First-principles data

| formula | space group | system | functional | remark | result |
|---|---|---|---|---|---|
| AgCuIn2Te4 | I-42m | -2% isotropic strain within the (001) plane | DFT-PBEsol | - | energy relative to the unstrained cell 4.036 meV/atom; mean in-plane stress, positive in tension -1.052 GPa |
| TaV2MoSe6 | R3 | 5 GPa | WC | doubtful | net moment 0.3 μB per atom |